LDA (SIESTA, unrelaxed, minimal basis) predicts that the S-doped Mo Σ27(552) grain boundary (interstitial site 1) has a specific resistance of 0.5513 fΩ m².